Computed values

* Ag2Al2SSe3 (space group C2), +3.6% uniaxial strain along [100]: HSE12 theoretical smallest valence-to-conduction band gap at the same k-point 2.766 eV
* HgPbF6 (space group R-3): HSE06 hybrid DFT (remark: doubtful: it relaxed to a cell whose proportions differ from the given one's by over 8%) theoretical smallest valence-to-conduction band gap at the same k-point 2.961 eV